{"compound": "nickel monoaluminide", "space_group": "Pm-3m, No. 221", "system": "surface step with line direction [1-10] on the (110) plane, single-height unreconstructed steps separated by 11.4 Å terraces on (4 4 -1), edge termination ranked second in stability by PBEsol at the centre of the chemical potential window, lowest coordination number 7 on Ni, 0.5 Al atoms missing per period with respect to bulk and terraces", "method": "r²SCAN+rVV10 on rescaled PBEsol geometries", "remark": "this method missed its lab check", "formation energy per step period at the center of the chemical potential range bounded by the pure elements [meV]": 970, "E_step per unit length (μ midway between the pure-element limits) [meV/Å]": 240.0, "E_step per period (Ni-rich, μ_Ni = μ of pure Ni) [meV]": 625, "E_step per period (Al-rich, μ_Al = μ of pure Al) [meV]": 1314}
{"compound": "gas-phase dissociative ionization e⁻ + Hf(OMe)4(AsH3) → Hf(OMe)3(AsH3)⁺ + OCH3 + 2 e⁻", "method": "B2GP-PLYP-D3(BJ)//ωB97X-D3(BJ)", "remark": "not checked against measurements", "thermochemical threshold at 0 K [eV]": 9.56}
{"compound": "a-Al2O3 slab with 7.2 surface OH per nm²", "system": "reaction imidazole → N2C3H3* + H* (by N-H scission), 1.11 nm² periodic slab model", "method": "r²SCAN+rVV10", "remark": "this method missed its lab check on barriers; one patch of a glass that a learned potential made; the slab has a lower form", "E_a from the adsorbed state [eV]": 1.75, "apparent barrier (transition state vs. separated reactants) [eV]": 0.20}
{"compound": "Si substituting for Ni at the (011) twin boundary in MnP-type NiSi", "system": "3.01 solute atoms per nm²", "method": "r²SCAN + Landauer transport", "remark": "this method missed its lab check on pure metals' clean boundaries; may not be converged", "solute-induced increase in specific grain boundary resistance [fΩ m²]": 0.25, "Sharvin-corrected specific resistance [fΩ m²]": 2.09, "mean reflection coefficient for electrons [%]": 54.0, "conductance per area from the Landauer formula [×10¹⁵ S/m²]": 0.2586}
{"compound": "cluster of 5 Ta atoms on TiN(111) where the next N layer is replaced in full by O", "system": "adsorbed without reacting with the surface", "method": "r²SCAN+rVV10", "remark": "this method missed its lab check; a larger cell may hold a lower, longer shape; rests on an intact structure that is metastable against reacting with the surface; an idealized termination; the flat form isn't level", "energy of the heaped or upright form less the flat-lying form [eV]": -1.04}
{"compound": "a-SiO2 slab with 4.1 surface OH per nm²", "system": "reaction O-H* + InCp → O-In* + CpH (InCp = (cyclopentadienyl)indium), 1.45 nm² periodic slab model", "method": "r²SCAN+rVV10", "remark": "one patch of a glass that a learned potential made; the slab has a lower form", "H–C separation at the saddle point for the bond that forms [angstrom]": 1.42, "In–O separation at the saddle point for the bond that forms [angstrom]": 2.41, "O–H separation at the saddle point for the bond that breaks [angstrom]": 1.21, "smallest of the 5 scissile indium–carbon bond distances at the transition state [angstrom]": 2.68, "longest of the 5 scissile In–C bond lengths in the TS geometry [angstrom]": 3.46, "lower bound for the imaginary normal-mode frequency of the first-order saddle point [cm⁻¹]": 928}
{"compound": "an adatom of Cs on free-standing monolayer 2H-WS2", "method": "HSE", "remark": "a shallow level, mostly set by the cell's size; depends on the cell's size; such values missed their lab check", "(0/+1) defect level above the top of the valence band [eV]": 1.92, "(0/+1) defect level below the bottom of the conduction band [eV]": 0.44, "ε(+1/0) vs. vacuum [eV]": -4.19}
{"compound": "bare W(110)", "system": "reaction MoCl5 → MoCl4* + Cl* at a full inhibitor layer of dichlorodimethylsilane (bound by SiMe2Cl2 → SiC2H6* + 2 Cl*; 2.0 per nm²), less one molecule per cell,, 1.48 nm² cell, gas at 10 Pa", "method": "transition-state theory on rev-vdW-DF2//r²SCAN+rVV10", "remark": "not checked against measurements; from a constrained structure, not a true saddle; the inhibitors move aside, over an unknown barrier; with estimated vibrations", "log10 of the surface reaction rate constant relative to the adsorbed state, k in s⁻¹, T = 400 °C": 10.7}
{"compound": "amorphous Si3N4 film surface with NH2 and NH site densities of 4.3 and 4.3 nm⁻², respectively", "system": "reaction N-H* + HfCp(OMe)3 → N-Hf(C5H5)(OMe)2* + MeOH (HfCp(OMe)3 = (cyclopentadienyl)trimethoxohafnium) at a full inhibitor layer of acetic acid (bound by AcOH + NH2* → C2H3O2* + NH3; 4.3 per nm²), less one molecule per cell,, 1.16 nm² periodic slab model", "method": "r²SCAN+rVV10", "remark": "one patch of a glass that a learned potential made; the slab has a lower form", "Bader charge on the reacting N atom in the transition state [e]": -2.16, "Bader charge on the reacting H atom in the transition state [e]": 0.56, "Bader charge on the reacting Hf atom in the transition state [e]": 2.59, "Bader charge on the reacting O atom in the transition state [e]": -1.21}
{"compound": "clean (0001) facet of Ru", "system": "full inhibitor layer of phenylphosphonic acid (bound by PhPO3H2 → PC6H6O3* + ½ H2), in-plane cell area 1.57 nm², areal density of 1.9 molecules/nm²", "method": "r²SCAN+rVV10", "remark": "this method missed its lab check on layers' densities and losses", "average reaction energy per molecule [eV]": -4.46, "reaction energy for re-adsorption of the most weakly bound molecule [eV]": -4.40}
{"compound": "triply charged cation [In(C2H8N2)2(H2O)2]³⁺ in water", "system": "octahedral, singlet, ligand bound by 4 amine N; ligand, in any protonation state: ethylenediamine", "method": "B3LYP-D4/C-PCM with no outer waters", "bond length r(O-H) at the H bearing the most positive charge [angstrom]": 0.973, "vibrational ZPE [kJ mol⁻¹]": 735.7, "number of atoms directly bonded to the indium atom": 6}
{"compound": "gaseous SiFBr3", "system": "name: tribromofluorosilane", "method": "ωB97M-V//ωB97X-D3(BJ)", "Br 4p contribution to the orbital from which the electron is removed in vertical ionisation [%]": 100, "r_rms of the orbital vacated on vertical ionisation [angstrom]": 2.4}